Computed values

Nd3SbO7 [Cmcm]; r2SCAN; shear modulus: 79 GPa; Young's modulus: 200 GPa
CdZn2Te3 [Imm2]; DD-r2SCANH with spin-orbit coupling; calculated band gap: 1.89 eV
CrTi3V8O28 [R-3]; r2SCAN; largest atomic moment: 1.59 μB; magnetisation: 0.00 T; lead of parallel spins over the best other order: -1 meV per magnetic atom
NaAg7Cr8Hf8S32 [Fmm2], (001) surface; r2SCAN; surface energy: 0.63 J/m²
Sb4SiSe8 [F-43m]; r2SCAN+rVV10; magnetic moment: 0.00 μB per atom
ditin trioxide (Sn2O3) [R-3]; QSGW; calculated band gap: 4.94 eV
PdAg2S [Cmcm], (310) surface; r2SCAN; surface energy: 0.72 J/m²
TlCu2S2 [I4/mmm]; r2SCAN; formation energy: -0.35 eV per atom